r2SCAN + SOC predicts that holes in CuMg2InSe4 (space group Cm) (remark: The undoped crystal's own electrons and holes change the coefficient by 10 μV/K or more up to 10¹⁸ per cm³ at 300 K, up to 10¹⁹ at 600 K and up to 10²⁰ at 900 K, and the second set's often at heavier doping and lower temperature too. Those values, of which some even have their sign reversed, hang on the gap, and on giving electrons and holes the same relaxation time. r2SCAN usually makes a gap too narrow. HSE06 gives these bands a gap of 1.02 eV) has a thermopower S with 1e+18 carriers/cm³ at 900 K of -116 uV/K, a thermopower S with 1e+19 carriers/cm³ at 900 K of -57 uV/K, a thermopower S with 1e+20 carriers/cm³ at 900 K of 261 uV/K and a thermopower S with 1e+21 carriers/cm³ at 900 K of 138 uV/K. HSE06 + SOC predicts that holes in Al2MoO6 (space group P4_2/mnm) has a thermopower S with 1e+18 carriers/cm³ at 900 K of 700 uV/K, a thermopower S with 1e+19 carriers/cm³ at 900 K of 502 uV/K, a thermopower S with 1e+20 carriers/cm³ at 900 K of 306 uV/K and a thermopower S with 1e+21 carriers/cm³ at 900 K of 129 uV/K. r2SCAN + SOC predicts that holes in Hg2(H4TeO6)(H6TeO6)·2H2O (space group P-1) has a thermopower S with 1e+18 carriers/cm³ at 900 K of 746 uV/K, a thermopower S with 1e+19 carriers/cm³ at 900 K of 548 uV/K, a thermopower S with 1e+20 carriers/cm³ at 900 K of 349 uV/K and a thermopower S with 1e+21 carriers/cm³ at 900 K of 148 uV/K. r2SCAN + SOC predicts that holes in cubic Na3SbS4 has a thermopower S with 1e+18 carriers/cm³ at 900 K of 776 uV/K, a thermopower S with 1e+19 carriers/cm³ at 900 K of 578 uV/K, a thermopower S with 1e+20 carriers/cm³ at 900 K of 380 uV/K and a thermopower S with 1e+21 carriers/cm³ at 900 K of 192 uV/K. HSE06 + SOC gives holes in Na2SiO3 (space group Cmc21) a thermopower S with 1e+18 carriers/cm³ at 900 K of 859 uV/K, a thermopower S with 1e+19 carriers/cm³ at 900 K of 660 uV/K, a thermopower S with 1e+20 carriers/cm³ at 900 K of 462 uV/K and a thermopower S with 1e+21 carriers/cm³ at 900 K of 262 uV/K. HSE06 + SOC gives holes in GaH2(BH4) (space group C2/c) a thermopower S with 1e+18 carriers/cm³ at 900 K of 745 uV/K, a thermopower S with 1e+19 carriers/cm³ at 900 K of 546 uV/K, a thermopower S with 1e+20 carriers/cm³ at 900 K of 349 uV/K and a thermopower S with 1e+21 carriers/cm³ at 900 K of 160 uV/K. HSE06 + SOC gives electron carriers in beta-NaCaAlF6 a thermopower S with 1e+18 carriers/cm³ at 900 K of -567 uV/K, a thermopower S with 1e+19 carriers/cm³ at 900 K of -370 uV/K and a thermopower S with 1e+20 carriers/cm³ at 900 K of -183 uV/K. r2SCAN + SOC predicts that holes in 6H-CdI2 (space group P-3m1) has a thermopower S with 1e+18 carriers/cm³ at 900 K of 775 uV/K, a thermopower S with 1e+19 carriers/cm³ at 900 K of 577 uV/K, a thermopower S with 1e+20 carriers/cm³ at 900 K of 381 uV/K and a thermopower S with 1e+21 carriers/cm³ at 900 K of 198 uV/K.